Calculated properties

When Ti3CoIr2 (P4/mmm, No. 123) is calculated with r2SCAN meta-GGA, the average Ti Bader charge is 1.47 e, the average Co Bader charge is -1.18 e and the average Ir Bader charge is -1.61 e.